Compound & System & Theory & Remark & Result \\
\hline
interstitial H near the interface of Al2O3 on Al0.25Ga0.75N(0001) & 5.0 Å into the Al0.25Ga0.75N from interface 2, the N face, (000-1), of Al0.25Ga0.75N against Al2O3, bonded to 1 N at charge +1, bonded to 2 Al + 1 Ga at charge -1 & TASK & one site in one model; the same calculation in HSE06 missed its lab check & transition level above valence band of Al0.25Ga0.75N (+1/-1) 2.69 eV \\
an N vacancy near the interface of Si3N4 on the polar faces of Al0.25Ga0.75N & 5.0 Å into the amorphous Si3N4 from interface 1, the metal face, (0001), of Al0.25Ga0.75N against Si3N4, at a site bonded to 3 Si & DFT-HSE06 & one site in one model; a metastable level; the glass itself may hold the carrier; includes a wider rearrangement of the stack; the carrier is trapped on other atoms nearby; this method missed its lab check & transition level above valence band of Al0.25Ga0.75N (+2/+1) 0.78 eV; transition level below conduction band of Al0.25Ga0.75N (+2/+1) 2.94 eV; transition level above valence band of amorphous Si3N4 (+2/+1) 0.24 eV; transition level below conduction band of amorphous Si3N4 (+2/+1) 4.20 eV \\
near-interface V_Al, SiO$_{2}$ on the polar faces of Al$_{0.25}$Ga$_{0.75}$N & interface 1 (SiO$_{2}$ against metal-polar (0001) Al$_{0.25}$Ga$_{0.75}$N), 5.8 Å into Al$_{0.25}$Ga$_{0.75}$N, bonded to 4 N & TASK & one site in one model; one charge is only metastable; the defect moves or rebonds away from this site; not converged with the cell's size; an unsure charge correction; the same calculation in HSE06 missed its lab check & transition level above valence band of Al0.25Ga0.75N (+4/+3) -0.23 eV \\